Computed values

Task: estimate the r2SCAN result for Sr2CuAu4Sn3 in P-4m2, No. 115.
Answer: field gradient Vzz (Sr) -0.45 ×10²¹ V/m², field gradient's asymmetry (Sr) 0.09, quadrupole coupling size (Sr) 3.34 MHz, highest NQR line (Sr) 0.556 MHz, field gradient Vzz (Cu) 2.86 ×10²¹ V/m² and field gradient's asymmetry (Cu) 0.00